Calculated properties

Q: What does DFT-HSE06 give for tetragonal ordered Cd0.2Hg0.8S0.2Se0.8 [#119]?
A: The calculated Eg^dir is 0.207 eV.

Q: What does HSE06+D3(BJ) give for an ultrathin sheet of monoclinic Ge3As2P [#12] (2 layers)?
A: The calculated Eg^dir is 1.734 eV and the harmonic mean of the directional hole effective masses is 0.885 mₑ.

Q: What does MACE-MPA-0 (machine-learned potential) give for tetragonal intermetallic MgNi2Al [#123]?
A: The E_form is -0.43 eV per atom.

Task: estimate the vdW-DF-C09 result for the (110) surface of MnAlSi [I4mm] (8.5 Å film).
Answer: net magnetic moment μ 0.33 μB/atom

Q: What does DFT-r2SCAN give for orthorhombic intermetallic Ta2RhCo [#47]?
A: The N(E) within ~0.4 eV of EF is 0.868 states/eV per atom, the GH is 48.36 GPa, the VRH Young's modulus is 136.2 GPa, the VRH Poisson's ratio is 0.408, the longitudinal sound velocity vl (polycrystalline) is 4.601 km/s and the polycrystalline shear wave velocity is 1.813 km/s.

Task: estimate the DFT-r2SCAN result for cubic yttrium indium nitride Y6In2N [#225].
Answer: volume 25.5 Å^3/atom

Q: What does mBEEF give for Ta3Mo [P21/m] (remark: doubtful: it includes the strain energy of another functional's geometry)?
A: The E_form is -0.10 eV per atom.

Task: estimate the vdW-DF3-opt2 result for a Ge_Pt center in hexagonal intermetallic Pt2Sn3 [#194] (25% Ge).
Answer: N(E) within ~0.4 eV of EF 0.425 states/eV per atom